LaRh₂Zn₂B (space group P4/mmm) was studied in HSE, where its density of states within about 0.2 eV of the Fermi energy equals 0.235 states/eV per atom.

Within r²SCAN, L12 tantalum trialuminide (remark: without LO-TO splitting) is found to have a highest phonon wavenumber at q = 0 (without LO–TO splitting) of 346 1/cm.